[r2SCAN meta-GGA] Ba₂Hf₃O₈(110) surface (C2/m), 17.1 Å thin film: surface energy = 0.96 J m-2
[DFT (PBEsol)] TaNiGe(010) surface (Pnma), 5.6 Å thin film: surface energy = 2.59 J m-2
[HSE06 hybrid DFT] PbCdSn₂Te₄(010) surface (C2/m), 4.4 Å thin film (remark: doubtful: it includes the strain energy of another functional's geometry): surface energy = 0.11 J m-2
[r2SCAN meta-GGA] VPd₂Zn(110) surface (P4/mmm), 3.9 Å thin film: surface energy = 1.90 J m-2
[r2SCAN meta-GGA] NaHoS2 (R-3m), (10-10) surface, 4.5 Å film (remark: not the ground state; doubtful: the cell isn't fully relaxed): surface energy = 0.86 J m-2
[r2SCAN meta-GGA] Ni4Cu4Zn (I4/mmm), (001) surface, 7.1 Å film: surface energy = 2.09 J m-2
[r2SCAN meta-GGA] Ti₂VC₂(001) surface (C2/m), 22.1 Å thin film: surface energy = 2.59 J m-2
[WC] TiCuSb(001) surface (I4/mmm), 20.1 Å thin film (remark: doubtful: it includes the strain energy of another functional's geometry): surface energy = 0.92 J m-2
[r2SCAN meta-GGA] Ca2LaTaO6 (C2/m), (010) surface, 5.9 Å film: surface energy = 0.97 J m-2
[r2SCAN+SOC] Y₂PdGa(110) surface (P4/mmm), 12.4 Å thin film: surface energy = 1.14 J m-2
[TM] GaAl₂N₃(100) surface (I4̄m2), 6.3 Å thin film (remark: doubtful: it includes the strain energy of another functional's geometry): surface energy = 2.36 J m-2
[PET-MAD-S 1.6 (machine-learned potential)] Ti₃VC₂P₂(112̄0) surface (P3m1), 6.2 Å thin film: surface energy = 2.64 J m-2
[N12] Li₃OsO₄(010) surface (C2/m), 5.8 Å thin film (remark: not the ground state; doubtful: it includes the strain energy of another functional's geometry): surface energy = 1.10 J m-2
[vdW-DF2] Ti₆Pb₂O(101̄0) surface (P3̄m1), 15.4 Å thin film (remark: doubtful: it includes the strain energy of another functional's geometry): surface energy = 0.87 J m-2
[PBEsol+D3] MgHg2SeTe2 (Cm), (010) surface, 6.8 Å film (remark: doubtful: it includes the strain energy of another functional's geometry): surface energy = 0.43 J m-2
[DFT-LDA] Mg₂GaAl₂(001) surface (P2/m), 6.9 Å thin film (remark: doubtful: it includes the strain energy of another functional's geometry): surface energy = 0.96 J m-2
[r2SCAN meta-GGA] PdCrO4 (I41md), (110) surface, 8.9 Å film: surface energy = 0.94 J m-2
[DFT (PBEsol)] TiV₂Mn(100) surface (Immm), 8.8 Å thin film: surface energy = 2.92 J m-2
[HSEsol] ScPdCuSn(110) surface (F4̄3m), 4.5 Å thin film (remark: doubtful: it includes the strain energy of another functional's geometry): surface energy = 1.43 J m-2
[MACE-MPA-0 (machine-learned potential)] MgNi (P63/mmc), (10-10) surface, 4.3 Å film: surface energy = 1.34 J m-2
[BEEF-vdW] Co₂AgSn₄(0001) surface (R3̄m), 9.0 Å thin film (remark: doubtful: it includes the strain energy of another functional's geometry): surface energy = 0.78 J m-2
[DFT (PBEsol)] SrCaAuAl(110) surface (Amm2), 7.8 Å thin film: surface energy = 0.69 J m-2
[HSE06 hybrid DFT] Pb₅S₂SeTe₂(010) surface (Imm2), 9.3 Å thin film: surface energy = 0.17 J m-2
[DFT-LDA] GaAl₂B₂N₅(010) surface (Imm2), 14.3 Å thin film (remark: doubtful: it includes the strain energy of another functional's geometry): surface energy = 3.07 J m-2
[DFT (PBEsol)] KHS (potassium bisulfide) (Cmcm), (100) surface, 7.0 Å thin film: surface energy = 0.20 J m-2
[PBEsol+D3(BJ)] SnAs (P63/mmc), (10-10) surface, 3.4 Å film (remark: doubtful: it includes the strain energy of another functional's geometry): surface energy = 0.96 J m-2
[PET-OMat-S (machine-learned potential)] CrRh₂(001) surface (I4₁/amd), 5.6 Å thin film: surface energy = 2.50 J m-2
[vdW-DF-C09] NbAu4 (I4/m), (110) surface, 4.5 Å film (remark: doubtful: it includes the strain energy of another functional's geometry): surface energy = 1.87 J m-2
[DFT (PBEsol)] MnNi3 (I4/mmm), (100) surface, 7.0 Å film (remark: not the ground state): surface energy = 2.52 J m-2
[HISS] LiNi₂Si(110) surface (Fm3̄m), 5.8 Å thin film (remark: doubtful: it includes the strain energy of another functional's geometry): surface energy = 1.36 J m-2
[PBEsol+D3] Ca₅Se₄Te(001) surface (I4/m), 11.9 Å thin film (remark: doubtful: it includes the strain energy of another functional's geometry): surface energy = 0.62 J m-2
[EAM (force field)] Ag₇Cu₃(110) surface (P4mm), 6.0 Å thin film: surface energy = 1.10 J m-2